Simulation summary

LAK run on Mo₂V₃ (space group #166) finished: average DOS within approximately ±0.2 eV of the Fermi level = 0.830 states/eV per atom
PBEsol run on CoMo₄Nb (space group #216), lattice parameters set to NbFe₄Co values finished: average DOS within approximately ±0.2 eV of the Fermi level = 0.960 states/eV per atom, shear modulus (VRH average) = 133.6 GPa, E_VRH = 374.6 GPa, C11 = 748.5 GPa, C12 = 581.5 GPa, C44 = 183.0 GPa
WC run on VNbTaN₃ (space group #156), +1.5% (0001) biaxial strain, out-of-plane dimension fixed finished: average DOS within approximately ±0.2 eV of the Fermi level = 0.147 states/eV per atom, E(ε) − E(0) = 10.65 meV per atom, mean biaxial stress (tension positive) = 11.47 GPa
PBEsol run on IrMn₄Ta₅ (space group #123), -1.2% uniaxial strain parallel to [110] finished: average DOS within approximately ±0.2 eV of the Fermi level = 0.633 states/eV per atom, E(ε) − E(0) = 1.414 meV per atom, tension-positive uniaxial stress = -2.820 GPa
mBEEF run on PdMg₂O₃ (space group #71), sheared by +4.5% between the [100] and [010] axes finished: average DOS within approximately ±0.2 eV of the Fermi level = 0.577 states/eV per atom
r2SCAN+D3(BJ) run on Hf2TiTe6 (space group C2/m) finished: average DOS within approximately ±0.2 eV of the Fermi level = 0.269 states/eV per atom
r2SCAN run on BiIn₂Au₂ (space group #156), lattice parameters set to Au₂In₂Sb values finished: average DOS within approximately ±0.2 eV of the Fermi level = 0.392 states/eV per atom
PBEsol run on IrLi₅O₄ (space group #12) finished: average DOS within approximately ±0.2 eV of the Fermi level = 0.438 states/eV per atom, spin polarization near the Fermi level = -98.33 %
rSCAN run on ordered CdW₀.₅Mo₀.₅N₂ (space group #187) finished: average DOS within approximately ±0.2 eV of the Fermi level = 0.105 states/eV per atom
LDA run on In₂AuNi₃ (space group #191), under biaxial strain of -1.6% in the (0001) plane finished: average DOS within approximately ±0.2 eV of the Fermi level = 0.763 states/eV per atom, E(ε) − E(0) = 8.155 meV per atom, mean biaxial stress (tension positive) = -5.265 GPa
TPSS run on Bi3Se4 (space group R-3m), -2% biaxial strain in the (0001) plane finished: average DOS within approximately ±0.2 eV of the Fermi level = 0.387 states/eV per atom
mBEEF run on Sn₂Fe₃ (space group #166), +3% (0001) biaxial strain, out-of-plane dimension fixed finished: average DOS within approximately ±0.2 eV of the Fermi level = 0.435 states/eV per atom, spin polarization near the Fermi level = -6.36 %, largest local spin magnetic moment μ_spin = 2.485 μ_B; vs experiment: unstrained Sn2Fe3 (rhombohedral, R-3m): ordered moment 2.02 μB (for Fe, 4.2 K)
BEEF-vdW run on Hf3S5Te (space group P3m1), +3.6% biaxial strain in the (0001) plane finished: average DOS within approximately ±0.2 eV of the Fermi level = 0.195 states/eV per atom, E(ε) − E(0) = 23.81 meV per atom, mean biaxial stress (tension positive) = 4.155 GPa
BLYP run on Fe5Pt2PdNi2 (space group P4/mmm), +2.4% biaxial strain in the (100) plane finished: average DOS within approximately ±0.2 eV of the Fermi level = 0.703 states/eV per atom, spin polarization near the Fermi level = -53.98 %, largest local spin magnetic moment μ_spin = 2.820 μ_B
PBEsol run on LaBaO (space group #129) (remark: doubtful: it relaxed to a cell whose proportions differ from the given one's by over 8%) finished: average DOS within approximately ±0.2 eV of the Fermi level = 1.509 states/eV per atom
r2SCAN+SOC run on Al₂NiRu₄W (space group #166), under biaxial strain of +2.4% in the (101̄0) plane finished: average DOS within approximately ±0.2 eV of the Fermi level = 0.679 states/eV per atom
AM05 run on ZnAuPtPd₂ (space group #63) finished: average DOS within approximately ±0.2 eV of the Fermi level = 0.650 states/eV per atom
r2SCAN run on TaW2Re4 (space group I4mm) finished: average DOS within approximately ±0.2 eV of the Fermi level = 0.713 states/eV per atom
r2SCAN run on InAl₂PtSr₃Sb₂ (space group #38) finished: average DOS within approximately ±0.2 eV of the Fermi level = 0.297 states/eV per atom
PBEsol run on Bi₂SnMg (space group #59) finished: average DOS within approximately ±0.2 eV of the Fermi level = 0.393 states/eV per atom
AM05 run on CuRu₄ (space group #71), under biaxial strain of +2.4% in the (001) plane finished: average DOS within approximately ±0.2 eV of the Fermi level = 1.136 states/eV per atom
PBEsol run on TiTa2Ge2 (space group P4/mbm), +2.25% shear strain between [001] and [100] finished: average DOS within approximately ±0.2 eV of the Fermi level = 0.341 states/eV per atom, E(ε) − E(0) = 3.435 meV per atom, shear stress σs = 3.061 GPa
r2SCAN run on MoTi (space group #129) finished: average DOS within approximately ±0.2 eV of the Fermi level = 1.322 states/eV per atom, average band velocity magnitude at EF = 3.280 10⁵ m/s
r2SCAN+rVV10 run on VSeTe (space group #156) finished: average DOS within approximately ±0.2 eV of the Fermi level = 0.625 states/eV per atom, spin polarization near the Fermi level = 76.69 %, largest local spin magnetic moment μ_spin = 1.495 μ_B